First-principles data

PET-MAD-S 1.6 (machine-learned potential) gives LiInTe2 (lithium indium telluride) (P3m1, trigonal) a bulk modulus of 24 GPa. Stillinger-Weber (force field) predicts that Zn7S4Se3 (R3m, rhombohedral) has a lowest Γ-point phonon frequency excluding acoustic modes (imaginary reported as negative) of 33.56 1/cm. TPSS gives a free-standing 2D crystal of ScGe2SbS5 (in-plane ε_xx = ε_yy = +1%) (remark: doubtful) a valence band maximum below the vacuum level of 6.56 eV. MACE-MPA-0 (machine-learned potential) gives Sr2AlNbO6 (strontium aluminum niobate) (P4/mmm, tetragonal) a cell volume per atom of 12.3 Å³ per atom.